Calculated properties

| Compound | Symmetry | Method | Result |
|---|---|---|---|
| Sn4SrSe8 | R-3m, no. 166 | r2SCAN+rVV10 | hyperbolic bandwidth 0.37 eV; average interband ε₂ between 800 and 2500 nm 1.4 |
| BaTiS3 | Cmc21 | r2SCAN meta-GGA | magnitude of the Ti quadrupole coupling constant 15.2 MHz; frequency of the uppermost Ti NQR line 3.05 MHz |
| ZnCuRhTi | I-4m2, no. 119 | r2SCAN meta-GGA | magnitude of the Zn quadrupole coupling constant 0.483 MHz; frequency of the uppermost Zn NQR line 0.145 MHz |
| MnZr8Hf2Sb5 | I422, no. 97 | r2SCAN meta-GGA | E_f -0.68 eV atom⁻¹ |
| In2UCl6 | P21/c | r2SCAN+U | ⟨q_Bader⟩(In) 0.83 e; ⟨q_Bader⟩(U) 2.42 e; ⟨q_Bader⟩(Cl) -0.68 e |
| Mg15ZnO16 | P4/mmm | GW (G₀W₀@r2SCAN) | Z(VBM) 0.80; quasi-particle pole strength at the conduction band bottom 0.86; calculated electronic band gap E_g with SOC included 7.42 eV |
| AlSO2Cl3 | P-1 | r2SCAN with spin–orbit coupling | valence-band spin splitting 0.00 meV; valence-band spin-splitting coefficient α 0.00 eV Å; CB spin splitting 0.00 meV; coefficient α of the linear-in-k spin splitting in the conduction band 0.00 eV Å |
| AgPd2Zr2 | P4/mbm, no. 127 | r2SCAN meta-GGA | ε_2 at 0.5 eV excluding the intraband (Drude) term 65; ε_2 at 0.75 eV excluding the intraband (Drude) term 50; ε_2 at 1 eV excluding the intraband (Drude) term 29; ε_2 at 1.25 eV excluding the intraband (Drude) term 26; ε_2 at 1.5 eV excluding the intraband (Drude) term 18; ε_2 at 2 eV excluding the intraband (Drude) term 16 |